Calculated properties

* Mg2GeSe4 (Fd-3m): DFT-r2SCAN average volume per atom 23.1 Å³/atom
* AuVZr (P4/nmm, tetragonal), at 2.5 gigapascals: SG4 average volume per atom 17.0 Å³/atom
* CaScGe2 (Amm2): DFT-PBEsol average volume per atom 21.0 Å³/atom
* Cu₂AgIr (P4/mmm, tetragonal), at 5 gigapascals: DFT-PBEsol average volume per atom 13.1 Å³/atom
* W₃S₈O (Cmmm, orthorhombic), at 8 gigapascals: MACE-MPA-0 (machine-learned potential) average volume per atom 22.8 Å³/atom
* GaCuBeTe₃ (Cm, monoclinic): DFT-r2SCAN average volume per atom 25.7 Å³/atom
* SrAgIn (C2/m): DFT-PBEsol average volume per atom 26.5 Å³/atom
* Nb₂Ta₂C₃ (R3m, rhombohedral): PET-MAD-S 1.6 (machine-learned potential) average volume per atom 12.4 Å³/atom